Calculated properties

4H-silicon carbide, complex formed by C-site O and C-site O ($\mathrm{O_{C}}$–$\mathrm{O_{C}}$), 4H polytype, +2 charge state, C1 symmetry by PBEsol at r2SCAN's lattice -> mean distance from O to 3 Si neighbours (for the defect's O with the shorter distance to its nearest Si) 1.813 Å, mean distance from O to 3 Si neighbours (for the defect's O with the longer distance to its nearest Si) 1.862 Å